First-principles data

## Cd2Au4Ca (I4/mmm)
r2SCAN results
V_zz at the Au nucleus: 11.4 ×10²¹ V/m²
(V_xx − V_yy)/V_zz at the Au site: 0.49

## CaY5Mg6 (Immm)
r2SCAN results
V_zz at the Ca nucleus: 0.29 ×10²¹ V/m²
(V_xx − V_yy)/V_zz at the Ca site: 0.80
Ca quadrupolar coupling magnitude: 0.284 MHz
maximum calcium nuclear quadrupole resonance (NQR) frequency: 0.057 MHz